Computed values

aqueous conversion of [Co(C3H4N2)(H2O)5]²⁺ (octahedral, quartet, ligand bound by 1 ring N, protonated at ring N) to [Co(C3H4N2)(H2O)4]²⁺ (trigonal bipyramidal, quartet, ligand bound by 1 ring N, protonated at ring N), balanced by liquid water; ligand, in any protonation state: pyrazole | PBE0-D3(BJ)/SMD//B3LYP-D4 with no outer waters (remark: not checked against measurements) | standard Gibbs energy change (ΔG°, 25 °C) 22.0 kJ mol⁻¹
the aqueous conversion of [Cu(N2H4)(H2O)2]⁺ (T-shaped, singlet, ligand bound by 1 amine N) to [Cu(N2H4)(H2O)]⁺ (linear, singlet, ligand bound by 1 amine N), balanced by liquid water; ligand, in any protonation state: hydrazine | r²SCAN-D4/SMD//B3LYP-D4 with no outer waters (remark: not checked against measurements) | standard Gibbs energy change (ΔG°, 25 °C) -1.0 kJ mol⁻¹
aqueous conversion of [SnF(OH)(H2O)2] (seesaw, singlet) to [SnF(OH)(H2O)] (trigonal pyramidal, singlet), balanced by liquid water | r²SCAN-D4/SMD//B3LYP-D4 with no outer waters (remark: not checked against measurements) | standard Gibbs energy change (ΔG°, 25 °C) -5.5 kJ mol⁻¹
aqueous conversion of [Pb(C6H5N3)(H2O)4]²⁺ (roughly square pyramidal, singlet, ligand bound by 1 ring N, protonated at ring N) to [Pb(C6H5N3)(H2O)3]²⁺ (seesaw, singlet, ligand bound by 1 ring N, protonated at ring N), balanced by liquid water; ligand, in any protonation state: benzotriazole | r²SCAN-D4/SMD//B3LYP-D4 with no outer waters (remark: not checked against measurements) | standard Gibbs energy change (ΔG°, 25 °C) 2.8 kJ mol⁻¹
the aqueous conversion of [Cu(CHO2)(H2O)2] (distorted T-shaped, singlet, ligand bound by 1 carboxyl O) to [Cu(CHO2)(H2O)] (linear, singlet, ligand bound by 1 carboxyl O), balanced by liquid water; ligand, in any protonation state: formate | PBE0-D3(BJ)/SMD//B3LYP-D4 with no outer waters (remark: not checked against measurements) | standard Gibbs energy change (ΔG°, 25 °C) -7.3 kJ mol⁻¹
aqueous conversion of [Ni(C6H6NO6)(H2O)2]⁻ (octahedral, triplet, ligand bound by 1 amine N and 3 carboxyl O) to [Ni(C6H6NO6)(H2O)]⁻ (square pyramidal, triplet, ligand bound by 1 amine N and 3 carboxyl O), balanced by liquid water; ligand, in any protonation state: nitrilotriacetate | LC-ωPBE-D3(BJ)/SMD//B3LYP-D4 with no outer waters (remark: not checked against measurements) | standard Gibbs energy change (ΔG°, 25 °C) 13.4 kJ mol⁻¹
aqueous conversion of [W(OH)2(H2O)4]²⁺ (octahedral, triplet) to [WO(H2O)5]²⁺ (octahedral, singlet), balanced by liquid water | ωB97M-V/SMD//B3LYP-D4 with 12 explicit outer waters and a learned potential's vibrations (remark: not checked against measurements; unsure by about 10 kJ/mol) | standard Gibbs energy change (ΔG°, 25 °C) 5.0 kJ mol⁻¹
the aqueous conversion of [Ni(OH)2(H2O)4]⁺ (octahedral, doublet) to [NiO(H2O)5]⁺ (octahedral, quartet), balanced by liquid water | ωB97M-V/SMD//B3LYP-D4 with 12 explicit outer waters and a learned potential's vibrations (remark: not checked against measurements; unsure by about 10 kJ/mol) | standard Gibbs energy change (ΔG°, 25 °C) 0.0 kJ mol⁻¹
aqueous-phase transformation of octahedral [Cd(OH)(H2O)5]⁺ (S = 0) into trigonal bipyramidal [Cd(OH)(H2O)4]⁺ (S = 0), balanced by liquid water | ωB97M-V/SMD//B3LYP-D4 with no outer waters (remark: not checked against measurements) | standard Gibbs energy change (ΔG°, 25 °C) 0.4 kJ mol⁻¹
aqueous conversion of [Zn(C2H3O2)(OH)(H2O)3] (trigonal bipyramidal, singlet, ligand bound by 1 carboxyl O) to [Zn(C2H3O2)(OH)(H2O)2] (tetrahedral, singlet, ligand bound by 1 carboxyl O), balanced by liquid water; ligand, in any protonation state: acetate | LC-ωPBE-D3(BJ)/SMD//B3LYP-D4 with no outer waters (remark: not checked against measurements) | standard Gibbs energy change (ΔG°, 25 °C) -13.6 kJ mol⁻¹
aqueous conversion of [Ru(C3H6NO2)(H2O)4]²⁺ (octahedral, doublet, ligand bound by 1 amine N and 1 carboxyl O) to [Ru(C3H7NO2)(OH)(H2O)3]²⁺ (octahedral, doublet, ligand bound by 1 amine N and 1 carboxyl O, protonated at carboxyl O), balanced by liquid water; ligand, in any protonation state: β-alaninate | PBE0-D3(BJ)/SMD//B3LYP-D4 with no outer waters (remark: not checked against measurements) | standard Gibbs energy change (ΔG°, 25 °C) 6.3 kJ mol⁻¹
aqueous conversion of [Mn(NO3)(OH)(H2O)4] (octahedral, sextet, ligand bound by 1 O) to [Mn(NO3)(OH)(H2O)3] (octahedral, sextet, ligand bound by 2 O), balanced by liquid water; ligand, in any protonation state: nitrate | LC-ωPBE-D3(BJ)/SMD//B3LYP-D4 with no outer waters (remark: not checked against measurements) | standard Gibbs energy change (ΔG°, 25 °C) -9.3 kJ mol⁻¹
aqueous conversion of [Sb(C2H6O7P2)(OH)(H2O)] (seesaw, singlet, ligand bound by 2 phosphoryl O, protonated at alcohol O and phosphoryl O ×2) to [Sb(C2H6O7P2)(OH)(H2O)2] (square pyramidal, singlet, ligand bound by 2 phosphoryl O, protonated at alcohol O and phosphoryl O ×2), balanced by liquid water; ligand, in any protonation state: 1-hydroxyethane-1,1-diphosphonate | ωB97M-V/SMD//B3LYP-D4 with no outer waters (remark: not checked against measurements) | standard Gibbs energy change (ΔG°, 25 °C) 5.6 kJ mol⁻¹
aqueous conversion of [Cu(C5H5N)(H2O)2]⁺ (distorted T-shaped, singlet, ligand bound by 1 ring N) to [Cu(C5H5N)(H2O)]⁺ (linear, singlet, ligand bound by 1 ring N), balanced by liquid water; ligand, in any protonation state: pyridine | PBE0-D3(BJ)/SMD//B3LYP-D4 with no outer waters (remark: not checked against measurements) | standard Gibbs energy change (ΔG°, 25 °C) -4.4 kJ mol⁻¹
aqueous conversion of C4H5O6⁻ (singlet, protonated at alcohol O ×2 and carboxyl O) to C4H5O6⁻ (singlet, closed by a hydrogen bond from an acidic OH to another of its oxygens, protonated at alcohol O ×2 and carboxyl O), ligand, in any protonation state: L-tartrate | ωB97M-V/SMD//B3LYP-D4 with no outer waters (remark: not checked against measurements) | standard Gibbs energy change (ΔG°, 25 °C) -9.7 kJ mol⁻¹
aqueous conversion of [Ba(C4H4O6)(H2O)7] (distorted bicapped square antiprismatic, singlet, ligand bound by 2 alcohol OH and 1 carboxyl O, protonated at coordinated alcohol O ×2) to [Ba(C4H4O6)(H2O)5] (dodecahedral, singlet, ligand bound by 2 alcohol OH and 1 carboxyl O, protonated at coordinated alcohol O ×2), balanced by liquid water; ligand, in any protonation state: L-tartrate | PBE0-D3(BJ)/SMD//B3LYP-D4 with no outer waters (remark: not checked against measurements) | standard Gibbs energy change (ΔG°, 25 °C) -22.3 kJ mol⁻¹
aqueous conversion of [Y(OH)3(H2O)4] (capped octahedral, singlet) to [Y(OH)3(H2O)3] (octahedral, singlet), balanced by liquid water | ωB97M-V/SMD//B3LYP-D4 with 12 explicit outer waters and a learned potential's vibrations (remark: not checked against measurements; unsure by about 10 kJ/mol) | standard Gibbs energy change (ΔG°, 25 °C) 4.0 kJ mol⁻¹
aqueous conversion of [Ti(OH)(H2O)5]³⁺ (octahedral, singlet) to [Ti(OH)(H2O)6]³⁺ (pentagonal bipyramidal, singlet), balanced by liquid water | r²SCAN-D4/SMD//B3LYP-D4 with no outer waters (remark: not checked against measurements) | standard Gibbs energy change (ΔG°, 25 °C) 8.9 kJ mol⁻¹
aqueous conversion of [In(H2O)6]³⁺ (octahedral, singlet) to [In(H2O)8]³⁺ (square antiprismatic, singlet), balanced by liquid water | LC-ωPBE-D3(BJ)/SMD//B3LYP-D4 with no outer waters (remark: not checked against measurements) | standard Gibbs energy change (ΔG°, 25 °C) 40.1 kJ mol⁻¹
the aqueous conversion of [NiF3(OH)(H2O)2]²⁻ (octahedral, triplet) to [NiF3(OH)(H2O)]²⁻ (square pyramidal, triplet), balanced by liquid water | ωB97M-V/SMD//B3LYP-D4 with 12 explicit outer waters and a learned potential's vibrations (remark: not checked against measurements; unsure by about 10 kJ/mol; a species may have a lower form) | standard Gibbs energy change (ΔG°, 25 °C) 36.0 kJ mol⁻¹
the aqueous conversion of [WO2(C4H4O6)(OH)]⁻ (distorted octahedral, singlet, ligand bound by 1 alcohol O and 2 carboxyl O, protonated at alcohol O and carboxyl O) to [WO2(C4H4O6)(OH)]⁻ (trigonal bipyramidal, singlet, ligand bound by 1 alcohol O and 1 carboxyl O, protonated at alcohol O and carboxyl O), ligand, in any protonation state: L-tartrate | LC-ωPBE-D3(BJ)/SMD//B3LYP-D4 with no outer waters (remark: not checked against measurements) | standard Gibbs energy change (ΔG°, 25 °C) -0.2 kJ mol⁻¹
aqueous conversion of [Cu(C3H6NO3)(H2O)2] (distorted seesaw, singlet, ligand bound by 1 alcohol OH and 1 amine N, protonated at coordinated alcohol O) to [Cu(C3H6NO3)(H2O)3] (tetrahedral, singlet, ligand bound by 1 amine N, protonated at alcohol O), balanced by liquid water; ligand, in any protonation state: L-serinate | ωB97M-V/SMD//B3LYP-D4 with no outer waters (remark: not checked against measurements; a structure keeps a stray imaginary mode) | standard Gibbs energy change (ΔG°, 25 °C) 15.7 kJ mol⁻¹
aqueous conversion of [CoF2(H2O)4] (octahedral, quartet) to [CoF2(H2O)3] (trigonal bipyramidal, quartet), balanced by liquid water | ωB97M-V/SMD//B3LYP-D4 with no outer waters (remark: not checked against measurements) | standard Gibbs energy change (ΔG°, 25 °C) 3.7 kJ mol⁻¹
aqueous conversion of [Ce(HSO4)(H2O)7]²⁺ (square antiprismatic, doublet, ligand bound by 1 sulfuryl O, protonated at sulfuryl O) to [Ce(HSO4)(H2O)8]²⁺ (tricapped trigonal prismatic, doublet, ligand bound by 1 sulfuryl O, protonated at sulfuryl O), balanced by liquid water; ligand, in any protonation state: sulfate | PBE0-D3(BJ)/SMD//B3LYP-D4 with no outer waters (remark: not checked against measurements) | standard Gibbs energy change (ΔG°, 25 °C) 6.1 kJ mol⁻¹
aqueous conversion of [Mn(HO2)(OH)(H2O)4] (octahedral, sextet, ligand bound by 1 O, protonated at O) to [Mn(H2O2)(OH)2(H2O)3] (octahedral, sextet, ligand bound by 1 OH, protonated at O and coordinated O), balanced by liquid water; ligand, in any protonation state: peroxide | ωB97M-V/SMD//B3LYP-D4 with 12 explicit outer waters and a learned potential's vibrations (remark: not checked against measurements; unsure by about 10 kJ/mol) | standard Gibbs energy change (ΔG°, 25 °C) 23.0 kJ mol⁻¹
the aqueous conversion of [GaCl(OH)(H2O)4]⁺ (octahedral, singlet) to [GaCl(OH)(H2O)3]⁺ (trigonal bipyramidal, singlet), balanced by liquid water | LC-ωPBE-D3(BJ)/SMD//B3LYP-D4 with no outer waters (remark: not checked against measurements) | standard Gibbs energy change (ΔG°, 25 °C) -6.5 kJ mol⁻¹
aqueous conversion of [In(NH3)(H2O)5]³⁺ (octahedral, singlet) to [In(NH3)(H2O)6]³⁺ (pentagonal bipyramidal, singlet), balanced by liquid water | r²SCAN-D4/SMD//B3LYP-D4 with no outer waters (remark: not checked against measurements) | standard Gibbs energy change (ΔG°, 25 °C) 15.0 kJ mol⁻¹
the aqueous conversion of [In(C2H3O2)(H2O)5]²⁺ (capped trigonal prismatic, singlet, ligand bound by 2 carboxyl O) to [In(C2H3O2)(H2O)5]²⁺ (octahedral, singlet, ligand bound by 1 carboxyl O), ligand, in any protonation state: acetate | ωB97M-V/SMD//B3LYP-D4 with 12 explicit outer waters and a learned potential's vibrations (remark: not checked against measurements; unsure by about 10 kJ/mol) | standard Gibbs energy change (ΔG°, 25 °C) 4.0 kJ mol⁻¹
the aqueous conversion of [Cd(NO3)(OH)(H2O)4] (distorted octahedral, singlet, ligand bound by 1 O) to [Cd(NO3)(OH)(H2O)2] (trigonal bipyramidal, singlet, ligand bound by 2 O), balanced by liquid water; ligand, in any protonation state: nitrate | PBE0-D3(BJ)/SMD//B3LYP-D4 with no outer waters (remark: not checked against measurements) | standard Gibbs energy change (ΔG°, 25 °C) -15.0 kJ mol⁻¹
aqueous conversion of [NiCl3(H2O)3]⁻ (octahedral, triplet) to [NiCl3(H2O)]⁻ (tetrahedral, triplet), balanced by liquid water | r²SCAN-D4/SMD//B3LYP-D4 with no outer waters (remark: not checked against measurements) | standard Gibbs energy change (ΔG°, 25 °C) 14.2 kJ mol⁻¹
aqueous conversion of [Bi(H2O2)(OH)(H2O)4]²⁺ (distorted pentagonal pyramidal, singlet, ligand bound by 1 OH, protonated at O and coordinated O) to [Bi(HO2)(H2O)5]²⁺ (pentagonal pyramidal, singlet, ligand bound by 1 O, protonated at O), balanced by liquid water; ligand, in any protonation state: peroxide | LC-ωPBE-D3(BJ)/SMD//B3LYP-D4 with no outer waters (remark: not checked against measurements) | standard Gibbs energy change (ΔG°, 25 °C) 3.7 kJ mol⁻¹
the aqueous conversion of [WO3(OH)]⁻ (tetrahedral, singlet) to [WO2(OH)3(H2O)]⁻ (octahedral, singlet), balanced by liquid water | PBE0-D3(BJ)/SMD//B3LYP-D4 with no outer waters (remark: not checked against measurements) | standard Gibbs energy change (ΔG°, 25 °C) 40.4 kJ mol⁻¹